Simulation summary

crystal, symmetry, system, method, Bader charge on Li at the saddle point [e], μ(Li) at the transition state [μB], relaxation volume at the saddle point [Å³], nearest lithium-boron distance at the transition state [Å], nearest lithium-niobium distance at the transition state [Å]
NbB₂, P6/mmm, "Li diffusing by the vacancy mechanism, substitutional on the Nb site, paired with V_Nb", DFT (r2SCAN), 0.85, 0.02, -1.1, 2.18, 2.51